Relaxed structures from a DFT study of N2H4 adsorbed on GaN(0001), with NH2 on three in four of the top Ga atoms and NH3 on the rest

They can include metastable forms and reference structures, such as a clean host or a free molecule. Learned potentials proposed many of the starting structures, and made any amorphous part.

A slab (Ga48H40N62), relaxed in r2SCAN+rVV10 with the first 57 atoms held:
150
Lattice="11.0056 0 0 -5.5028 9.5311 0 0 0 29" pbc="T T F"
H 1.828 0.011 5
H -0.904 1.588 5
H 1.828 3.165 5
H 7.331 3.188 5
H 4.598 4.766 5
H 7.33 6.342 5
H 1.827 6.365 5
H -0.904 7.942 5
H 1.828 9.52 5
N 7.339 0.003 6.02
N 4.586 1.588 5.954
N 10.085 1.588 6.02
N 1.836 3.18 6.02
N 7.339 3.174 6.02
N -0.917 4.766 5.954
N 4.582 4.766 6.02
N -3.667 6.357 6.02
N 1.836 6.351 6.02
N -0.921 7.942 6.02
N 4.586 7.943 5.954
N -3.667 9.528 6.02
Ga 3.708 0.068 6.603
Ga 0.917 1.588 6.64
Ga 6.341 1.589 6.604
Ga 3.708 3.109 6.603
Ga -1.795 3.245 6.604
Ga 0.839 4.766 6.603
Ga 6.42 4.766 6.64
Ga -1.795 6.286 6.603
Ga 3.708 6.422 6.603
Ga 0.917 7.943 6.64
Ga 6.342 7.943 6.603
Ga 3.708 9.463 6.604
N 3.668 0 8.56
N 9.171 0 8.56
N 0.917 1.589 8.56
N 6.42 1.589 8.56
N -1.834 3.177 8.56
N 3.668 3.177 8.56
N 0.917 4.766 8.56
N 6.42 4.766 8.56
N -1.834 6.354 8.56
N 3.668 6.354 8.56
N -4.586 7.943 8.56
N 0.917 7.943 8.56
Ga 1.834 0 9.198
Ga 7.337 0 9.198
Ga -0.917 1.589 9.198
Ga 4.586 1.589 9.198
Ga 1.834 3.177 9.198
Ga 7.337 3.177 9.198
Ga -0.917 4.766 9.198
Ga 4.586 4.766 9.198
Ga -3.668 6.354 9.198
Ga 1.834 6.354 9.198
Ga -0.917 7.943 9.198
Ga 4.586 7.943 9.198
N 1.835 0.004 11.143
N -0.913 1.587 11.137
N 4.586 1.586 11.146
N 1.83 3.173 11.136
N 7.336 3.183 11.138
N -0.92 4.767 11.147
N 4.592 4.764 11.137
N 1.832 6.36 11.137
N 7.334 6.353 11.143
N -0.915 7.94 11.143
N 4.587 7.944 11.146
N 1.83 9.528 11.138
Ga 9.165 0.004 11.781
Ga 0.916 1.589 11.801
Ga 6.427 1.592 11.781
Ga 3.665 3.181 11.777
Ga 9.169 3.17 11.782
Ga 0.923 4.767 11.777
Ga 6.421 4.767 11.806
Ga 3.666 6.348 11.777
Ga -1.841 6.358 11.793
Ga -4.581 7.945 11.79
Ga 0.916 7.944 11.804
Ga -1.833 9.525 11.79
N 9.159 0.005 13.723
N 0.915 1.59 13.739
N 6.431 1.597 13.722
N 3.662 3.182 13.716
N 9.172 3.164 13.725
N 0.925 4.769 13.717
N 6.421 4.769 13.746
N 3.666 6.344 13.716
N -1.847 6.354 13.745
N 0.916 7.944 13.743
N -4.582 7.954 13.742
N -1.827 9.522 13.742
Ga 4.591 1.597 14.285
Ga -0.913 4.757 14.282
Ga 4.574 7.941 14.282
Ga 1.844 0.017 14.397
Ga 7.326 0.001 14.398
Ga 10.093 1.578 14.396
Ga 1.83 3.18 14.391
Ga 7.342 3.187 14.398
Ga 4.585 4.759 14.395
Ga 1.838 6.357 14.394
Ga 7.32 6.361 14.416
Ga -0.91 7.927 14.411
N 7.209 0.069 16.312
N 1.922 0.168 16.303
N 10.103 1.443 16.315
N 4.636 1.659 16.276
N 1.737 3.193 16.308
N 7.451 3.254 16.316
N -0.864 4.687 16.277
N 4.602 4.658 16.309
N 7.12 6.342 16.316
N 1.906 6.421 16.309
N -0.832 7.745 16.311
N 4.486 7.923 16.276
H -0.016 4.157 16.549
H 3.601 7.45 16.543
H 3.795 1.208 16.645
H 5.487 1.167 16.594
H 1.847 2.211 16.576
H 4.653 2.658 16.555
H -1.724 4.215 16.596
H 5.395 5.237 16.597
H -0.806 5.65 16.627
H 1.009 6.824 16.592
H 5.29 7.391 16.625
H 4.503 8.901 16.6
H 0.992 0.156 16.712
H 8.079 0.432 16.692
H -0.084 1.934 16.668
H 9.33 1.985 16.692
H 7.372 2.309 16.684
H 2.572 3.631 16.689
H 6.612 3.706 16.672
H 3.803 5.159 16.689
H 1.866 5.479 16.689
H 7.535 5.522 16.746
H -1.733 7.586 16.744
H 1.669 8.653 16.68
H -3.07 8.94 16.738
H -3.554 7.14 16.845
H -0.427 8.541 16.794
H 2.614 0.52 18.546
N -2.705 8.118 18.945
H -1.923 7.531 19.206
N -2.308 9.481 19.153
H -3.497 7.855 19.525
H 3.034 0.243 20.112

A slab (Ga48H40N62), relaxed in r2SCAN+rVV10 with the first 57 atoms held:
150
Lattice="11.0056 0 0 -5.5028 9.5311 0 0 0 29" pbc="T T F"
H 1.828 0.011 5
H -0.904 1.588 5
H 1.828 3.165 5
H 7.331 3.188 5
H 4.598 4.766 5
H 7.33 6.342 5
H 1.827 6.365 5
H -0.904 7.942 5
H 1.828 9.52 5
N 7.339 0.003 6.02
N 4.586 1.588 5.954
N 10.085 1.588 6.02
N 1.836 3.18 6.02
N 7.339 3.174 6.02
N -0.917 4.766 5.954
N 4.582 4.766 6.02
N -3.667 6.357 6.02
N 1.836 6.351 6.02
N -0.921 7.942 6.02
N 4.586 7.943 5.954
N -3.667 9.528 6.02
Ga 3.708 0.068 6.603
Ga 0.917 1.588 6.64
Ga 6.341 1.589 6.604
Ga 3.708 3.109 6.603
Ga -1.795 3.245 6.604
Ga 0.839 4.766 6.603
Ga 6.42 4.766 6.64
Ga -1.795 6.286 6.603
Ga 3.708 6.422 6.603
Ga 0.917 7.943 6.64
Ga 6.342 7.943 6.603
Ga 3.708 9.463 6.604
N 3.668 0 8.56
N 9.171 0 8.56
N 0.917 1.589 8.56
N 6.42 1.589 8.56
N -1.834 3.177 8.56
N 3.668 3.177 8.56
N 0.917 4.766 8.56
N 6.42 4.766 8.56
N -1.834 6.354 8.56
N 3.668 6.354 8.56
N -4.586 7.943 8.56
N 0.917 7.943 8.56
Ga 1.834 0 9.198
Ga 7.337 0 9.198
Ga -0.917 1.589 9.198
Ga 4.586 1.589 9.198
Ga 1.834 3.177 9.198
Ga 7.337 3.177 9.198
Ga -0.917 4.766 9.198
Ga 4.586 4.766 9.198
Ga -3.668 6.354 9.198
Ga 1.834 6.354 9.198
Ga -0.917 7.943 9.198
Ga 4.586 7.943 9.198
N 1.836 0.003 11.144
N -0.911 1.586 11.138
N 4.586 1.587 11.146
N 1.83 3.171 11.136
N 7.337 3.183 11.137
N -0.919 4.766 11.146
N 4.592 4.765 11.136
N 1.831 6.36 11.136
N 7.334 6.354 11.144
N -0.915 7.94 11.145
N 4.588 7.944 11.146
N 1.829 9.529 11.137
Ga 9.165 0.005 11.781
Ga 0.917 1.587 11.805
Ga 6.427 1.593 11.781
Ga 3.664 3.182 11.775
Ga 9.172 3.168 11.782
Ga 0.923 4.766 11.777
Ga 6.421 4.766 11.803
Ga 3.667 6.349 11.775
Ga -1.839 6.356 11.793
Ga -4.581 7.947 11.792
Ga 0.916 7.945 11.803
Ga -1.833 9.525 11.792
N 9.156 0.005 13.723
N 0.919 1.584 13.745
N 6.43 1.6 13.722
N 3.661 3.186 13.712
N 9.175 3.16 13.723
N 0.927 4.767 13.714
N 6.422 4.767 13.742
N 3.666 6.345 13.713
N -1.844 6.35 13.746
N 0.917 7.946 13.743
N -4.583 7.954 13.746
N -1.825 9.524 13.745
Ga 4.588 1.603 14.283
Ga -0.909 4.753 14.285
Ga 4.572 7.941 14.283
Ga 1.847 0.011 14.413
Ga 7.324 0.006 14.398
Ga 10.095 1.574 14.399
Ga 1.831 3.179 14.393
Ga 7.346 3.189 14.398
Ga 4.585 4.762 14.39
Ga 1.839 6.355 14.389
Ga 7.32 6.355 14.406
Ga -0.907 7.929 14.408
N 7.218 0.096 16.317
N 1.978 0.161 16.312
N 10.1 1.412 16.314
N 4.648 1.708 16.269
N 1.73 3.196 16.306
N 7.481 3.268 16.312
N -0.856 4.649 16.277
N 4.612 4.668 16.304
N 1.887 6.438 16.303
N 7.111 6.4 16.308
N -0.877 7.724 16.309
N 4.466 7.931 16.276
H 4.686 2.717 16.522
H -0.009 4.103 16.535
H 3.569 7.478 16.537
H 5.494 1.209 16.581
H 1.844 2.218 16.585
H -1.723 4.177 16.585
H 5.404 5.25 16.588
H 0.979 6.843 16.55
H -1.78 7.383 16.621
H 5.25 7.385 16.641
H 4.503 8.914 16.591
H 8.128 0.384 16.672
H 3.811 1.286 16.675
H -0.067 1.851 16.682
H 9.35 1.979 16.703
H 7.377 2.326 16.683
H 2.549 3.648 16.702
H 6.673 3.759 16.684
H 3.811 5.156 16.694
H 1.843 5.502 16.698
H -0.784 5.592 16.663
H -3.664 7.3 16.713
H 1.601 8.685 16.681
H -2.849 9.072 16.74
H 1.111 0.09 16.834
H 7.6 5.683 16.833
H -0.68 8.55 16.872
H 6.077 0.363 18.546
H 0.142 7.457 18.542
N -0.216 9.369 18.913
N 0.183 8.062 19.356
H 4.921 0.33 19.718
H 1.147 8.063 19.678

A slab (Ga48H40N62), relaxed in r2SCAN+rVV10 with the first 57 atoms held:
150
Lattice="11.0056 0 0 -5.5028 9.5311 0 0 0 29" pbc="T T F"
H 1.828 0.011 5
H -0.904 1.588 5
H 1.828 3.165 5
H 7.331 3.188 5
H 4.598 4.766 5
H 7.33 6.342 5
H 1.827 6.365 5
H -0.904 7.942 5
H 1.828 9.52 5
N 7.339 0.003 6.02
N 4.586 1.588 5.954
N 10.085 1.588 6.02
N 1.836 3.18 6.02
N 7.339 3.174 6.02
N -0.917 4.766 5.954
N 4.582 4.766 6.02
N -3.667 6.357 6.02
N 1.836 6.351 6.02
N -0.921 7.942 6.02
N 4.586 7.943 5.954
N -3.667 9.528 6.02
Ga 3.708 0.068 6.603
Ga 0.917 1.588 6.64
Ga 6.341 1.589 6.604
Ga 3.708 3.109 6.603
Ga -1.795 3.245 6.604
Ga 0.839 4.766 6.603
Ga 6.42 4.766 6.64
Ga -1.795 6.286 6.603
Ga 3.708 6.422 6.603
Ga 0.917 7.943 6.64
Ga 6.342 7.943 6.603
Ga 3.708 9.463 6.604
N 3.668 0 8.56
N 9.171 0 8.56
N 0.917 1.589 8.56
N 6.42 1.589 8.56
N -1.834 3.177 8.56
N 3.668 3.177 8.56
N 0.917 4.766 8.56
N 6.42 4.766 8.56
N -1.834 6.354 8.56
N 3.668 6.354 8.56
N -4.586 7.943 8.56
N 0.917 7.943 8.56
Ga 1.834 0 9.198
Ga 7.337 0 9.198
Ga -0.917 1.589 9.198
Ga 4.586 1.589 9.198
Ga 1.834 3.177 9.198
Ga 7.337 3.177 9.198
Ga -0.917 4.766 9.198
Ga 4.586 4.766 9.198
Ga -3.668 6.354 9.198
Ga 1.834 6.354 9.198
Ga -0.917 7.943 9.198
Ga 4.586 7.943 9.198
N 1.835 0.004 11.143
N -0.912 1.587 11.138
N 4.586 1.587 11.147
N 1.83 3.172 11.137
N 7.336 3.182 11.138
N -0.919 4.766 11.146
N 4.591 4.764 11.137
N 1.833 6.359 11.136
N 7.333 6.353 11.143
N -0.915 7.941 11.143
N 4.588 7.944 11.146
N 1.83 9.529 11.138
Ga 9.166 0.005 11.781
Ga 0.917 1.588 11.806
Ga 6.426 1.591 11.783
Ga 3.664 3.181 11.779
Ga 9.17 3.17 11.781
Ga 0.923 4.767 11.777
Ga 6.42 4.766 11.804
Ga 3.667 6.348 11.777
Ga -1.84 6.357 11.788
Ga -4.58 7.947 11.79
Ga 0.918 7.943 11.802
Ga -1.834 9.526 11.791
N 9.16 0.007 13.724
N 0.918 1.587 13.745
N 6.43 1.596 13.726
N 3.661 3.182 13.718
N 9.171 3.164 13.724
N 0.926 4.769 13.716
N 6.42 4.766 13.743
N 3.667 6.346 13.716
N -1.847 6.353 13.739
N 0.918 7.943 13.74
N -4.581 7.955 13.741
N -1.827 9.521 13.743
Ga 4.589 1.597 14.289
Ga -0.913 4.758 14.279
Ga 4.577 7.943 14.282
Ga 1.847 0.012 14.413
Ga 7.327 0 14.397
Ga -0.911 1.579 14.397
Ga 1.829 3.18 14.395
Ga 7.342 3.187 14.398
Ga 4.585 4.76 14.394
Ga 1.84 6.356 14.392
Ga 7.319 6.359 14.407
Ga -0.909 7.924 14.4
N 7.212 0.056 16.314
N 1.927 0.189 16.312
N 10.1 1.457 16.316
N 4.617 1.671 16.283
N 1.729 3.212 16.31
N 7.446 3.261 16.317
N -0.873 4.702 16.276
N 4.609 4.668 16.309
N 1.904 6.427 16.308
N 7.124 6.356 16.307
N -0.811 7.774 16.305
N 4.502 7.934 16.277
H 3.759 1.236 16.638
H 5.456 1.172 16.613
H 1.836 2.235 16.596
H 4.644 2.671 16.555
H -1.73 4.223 16.593
H -0.021 4.181 16.553
H 5.398 5.253 16.593
H -0.829 5.668 16.617
H 1.004 6.825 16.584
H 5.313 7.408 16.62
H 3.623 7.459 16.553
H 4.517 8.914 16.597
H 1.006 0.237 16.736
H 8.066 0.458 16.691
H -0.094 1.958 16.668
H 9.322 1.995 16.688
H 7.364 2.319 16.692
H 2.561 3.654 16.694
H 6.607 3.718 16.666
H 3.807 5.163 16.69
H 1.866 5.485 16.689
H 7.548 5.541 16.738
H -0.333 8.576 16.708
H 1.728 8.636 16.671
H -3.506 7.162 16.791
H -1.713 7.728 16.764
H -3.061 9.019 16.829
H -0.673 7.605 18.694
N -2.623 7.877 18.937
H -3.03 6.995 19.239
H -3.17 8.623 19.348
N -1.271 8.036 19.391
H -1.119 7.558 20.274

A slab (Ga48H40N62), relaxed in r2SCAN+rVV10 with the first 57 atoms held:
150
Lattice="11.0056 0 0 -5.5028 9.5311 0 0 0 29" pbc="T T F"
H 1.828 0.011 5
H -0.904 1.588 5
H 1.828 3.165 5
H 7.331 3.188 5
H 4.598 4.766 5
H 7.33 6.342 5
H 1.827 6.365 5
H -0.904 7.942 5
H 1.828 9.52 5
N 7.339 0.003 6.02
N 4.586 1.588 5.954
N 10.085 1.588 6.02
N 1.836 3.18 6.02
N 7.339 3.174 6.02
N -0.917 4.766 5.954
N 4.582 4.766 6.02
N -3.667 6.357 6.02
N 1.836 6.351 6.02
N -0.921 7.942 6.02
N 4.586 7.943 5.954
N -3.667 9.528 6.02
Ga 3.708 0.068 6.603
Ga 0.917 1.588 6.64
Ga 6.341 1.589 6.604
Ga 3.708 3.109 6.603
Ga -1.795 3.245 6.604
Ga 0.839 4.766 6.603
Ga 6.42 4.766 6.64
Ga -1.795 6.286 6.603
Ga 3.708 6.422 6.603
Ga 0.917 7.943 6.64
Ga 6.342 7.943 6.603
Ga 3.708 9.463 6.604
N 3.668 0 8.56
N 9.171 0 8.56
N 0.917 1.589 8.56
N 6.42 1.589 8.56
N -1.834 3.177 8.56
N 3.668 3.177 8.56
N 0.917 4.766 8.56
N 6.42 4.766 8.56
N -1.834 6.354 8.56
N 3.668 6.354 8.56
N -4.586 7.943 8.56
N 0.917 7.943 8.56
Ga 1.834 0 9.198
Ga 7.337 0 9.198
Ga -0.917 1.589 9.198
Ga 4.586 1.589 9.198
Ga 1.834 3.177 9.198
Ga 7.337 3.177 9.198
Ga -0.917 4.766 9.198
Ga 4.586 4.766 9.198
Ga -3.668 6.354 9.198
Ga 1.834 6.354 9.198
Ga -0.917 7.943 9.198
Ga 4.586 7.943 9.198
N 1.835 0.003 11.145
N -0.912 1.585 11.138
N 4.586 1.587 11.146
N 1.831 3.172 11.136
N 7.337 3.183 11.137
N -0.919 4.767 11.146
N 4.592 4.765 11.137
N 1.832 6.361 11.136
N 7.333 6.354 11.144
N -0.915 7.941 11.144
N 4.587 7.944 11.146
N 1.829 9.528 11.138
Ga 9.164 0.004 11.782
Ga 0.917 1.588 11.804
Ga 6.427 1.592 11.781
Ga 3.665 3.183 11.777
Ga 9.171 3.169 11.78
Ga 0.924 4.768 11.774
Ga 6.422 4.766 11.804
Ga 3.667 6.349 11.778
Ga -1.84 6.358 11.791
Ga -4.582 7.947 11.793
Ga 0.915 7.944 11.805
Ga -1.833 9.526 11.792
N 9.156 0.005 13.724
N 0.917 1.587 13.744
N 6.431 1.599 13.722
N 3.662 3.186 13.716
N 9.176 3.162 13.722
N 0.93 4.768 13.711
N 6.423 4.766 13.743
N 3.666 6.345 13.716
N -1.846 6.352 13.743
N 0.912 7.944 13.744
N -4.584 7.954 13.746
N -1.826 9.524 13.745
Ga 4.591 1.602 14.284
Ga -0.907 4.758 14.275
Ga 4.572 7.941 14.287
Ga 1.844 0.015 14.406
Ga 7.322 0.002 14.399
Ga 10.093 1.575 14.399
Ga 1.831 3.181 14.391
Ga 7.348 3.186 14.394
Ga 4.587 4.763 14.394
Ga 1.837 6.357 14.393
Ga 7.321 6.354 14.41
Ga -0.914 7.927 14.412
N 7.182 0.078 16.314
N 1.987 0.173 16.308
N 10.092 1.424 16.315
N 4.634 1.693 16.276
N 1.73 3.201 16.307
N 7.457 3.243 16.317
N -0.838 4.655 16.259
N 4.634 4.673 16.307
N 1.902 6.437 16.305
N 7.12 6.426 16.308
N -0.851 7.735 16.31
N 4.458 7.94 16.279
H 4.685 2.696 16.541
H 0.018 4.114 16.502
H 3.561 7.48 16.535
H 5.468 1.173 16.593
H 3.77 1.283 16.642
H 1.84 2.223 16.587
H 6.649 3.765 16.648
H -1.692 4.179 16.583
H 5.427 5.263 16.577
H 0.997 6.825 16.584
H -3.703 7.364 16.646
H 4.484 8.924 16.593
H 8.051 0.439 16.701
H -0.082 1.877 16.685
H 9.332 1.987 16.689
H 7.293 2.302 16.669
H 2.552 3.649 16.7
H 3.836 5.156 16.71
H 1.89 5.503 16.705
H -0.782 5.593 16.662
H -1.721 7.444 16.739
H 5.239 7.401 16.658
H 1.636 8.663 16.682
H -2.85 9.051 16.706
H 1.121 0.097 16.83
H -0.481 8.515 16.84
H -3.311 5.804 16.87
H 7.995 4.223 18.402
H -0.56 4.315 18.941
N -2.465 4.897 18.936
N -1.345 4.266 19.579
H -1.528 3.281 19.748
H 7.949 5.267 19.669
